formula & symmetry & method & mass density [g cm⁻³] & avg. NN distance r$_{NN}$ [Å] & lattice parameter a [Å] & unit-cell edge length c [Å] & mean K–neighbor distance (8 nearest neighbors) [Å] & mean Cs–neighbor distance (8 nearest neighbors) [Å] \\
\hline
Ac$_{4}$Cl$_{16}$CsK$_{3}$ & R$\bar{3}$m & HSE06 hybrid DFT & 3.676 & 3.030 & 10.36 & 25.15 & 3.292 & 3.425 \\